Within DFT (PBEsol), a titanium dopant on a tantalum site (site 3 of 3) in NbTaO5 (P1, no. 1) (sublattice concentration 1/6) is found to have a ΔE_sub of 1.7 eV.